| crystal | symmetry | functional | result |
|---|---|---|---|
| Zr3Po3Cl14 | P2 | HSE06 with spin-orbit coupling | direct–fundamental bandgap difference ΔE_g in HSE06 with SOC 0.04 eV |
| GaGe3Y4 | Pmm2 | linear response in PBEsol | electron-phonon mass enhancement parameter λ 0.28 |